Computed values

compound; system; theory; remark; result
pristine (010) surface of β-Ga2O3; ordered monolayer of the amine C4H11N (R-NH2 → RNH2*, R = butyl); optB88-vdW on rev-vdW-DF2 geometries; "not checked against measurements; the uncoated surface has a lower, rebuilt form; a small difference, which magnifies errors; at one density or more, includes a rearrangement of the surface"; "grafting energy per additional molecule between grafting densities of 1.46 and 2.91 nm⁻² (negative = favourable) -2.0 eV; grafting energy per additional molecule between grafting densities of 2.91 and 4.37 nm⁻² (negative = favourable) -1.7 eV"
adsorbate-free rutile-type TiO2(110); ordered monolayer of the thiol C6HF5S (R-SH → RS* + H*, R = pentafluorophenyl, H* on a surface anion); BEEF-vdW on rev-vdW-DF2 geometries; "not checked against measurements; sensitive to the slab's thickness; a small difference, which magnifies errors; at one density or more, not every molecule is bonded to the surface; at one density or more, protons moved, so the layer isn't quite the equation's product"; grafting energy per additional molecule between grafting densities of 2.61 and 3.49 nm⁻² (negative = favourable) -0.8 eV